Simulation summary

GeMn2 in P6_3/mmc, Zn-on-Ge substitution (Zn(Ge)), 1 in 12
functional: DFT (PBEsol)
energy of substitution: 0.81 eV

Al5As6Ga3Sb2 in Cm, Sn-on-Sb substitution (Sn(Sb)) (next to 3 Al and 1 Ga), 1 in 6
functional: DFT (PBEsol)
remark: doubtful: the moment doesn't fit the electron count, so bands are partly filled on this k-mesh
net spin magnetic moment per cell: 0.552 Bohr magnetons
largest atomic spin magnetic moment: 0.052 Bohr magnetons

TmVO4 in I41/a, (001) surface, 5.5 Å film
functional: N12
largest atomic spin magnetic moment: 1.716 Bohr magnetons

(100)-oriented PtTi5Zn2 surface in I4/mmm, 3.8 Å film
functional: HSE06 hybrid DFT
D(E) averaged from about 0.2 eV below to about 0.2 eV above E_F: 0.998 states/eV per atom

Zr2Sn in I4/mcm, neutral Sn vacancy, 24-atom cell
functional: HSE03
D(E) averaged from about 0.4 eV below to about 0.4 eV above E_F: 0.540 states/eV per atom

inverse spinel Al5LiO8, neutral native O interstitial (O(i)), 56-atom cell, from the pure elements
functional: HSE06 hybrid DFT
remark: doubtful: it includes the strain energy of another functional's geometry
defect formation enthalpy ΔH_f: 3.11 eV

F6SrZn2 in C2/m, neutral Zn vacancy (V(Zn)), 36-atom cell
functional: r2SCAN meta-GGA
largest atomic spin magnetic moment: 0.271 Bohr magnetons

hexagonal lanthanum sesquioxide in P-3m1, H-on-O substitution (H(O)) (4-fold site), 1 in 27
functional: r2SCAN meta-GGA
a: 3.938 angstrom
length of lattice vector c: 6.116 angstrom
doped-site bond distance d_avg, averaged over the 4 nearest neighbours: 2.446 angstrom
relative change in volume per atom: -0.049 %

Au2TiZn2 in Cmcm
functional: PET-MAD-S 1.6 (machine-learned potential)
bulk modulus B_0: 127 GPa

Ti2MoPd in P4/mmm, Hf substituting for Mo, 1 in 8
functional: r2SCAN+rVV10
D(E) averaged from about 0.4 eV below to about 0.4 eV above E_F: 0.713 states/eV per atom

(001)-oriented CTe2Y4 surface in C2/m, 7.3 Å film
functional: r2SCAN+SOC
remark: doubtful: it includes the strain energy of another functional's geometry
surface formation energy: 0.52 J/m^2

AgCo in P-3m1, Au-on-Ag substitution (Au(Ag)) (site 3 of 3), 16.7% Au
functional: PBEsol+DMFT
maximum long-time d-shell magnetic moment in the paramagnetic phase: 1.524 Bohr magnetons
maximum equal-time d-shell moment: 1.835 Bohr magnetons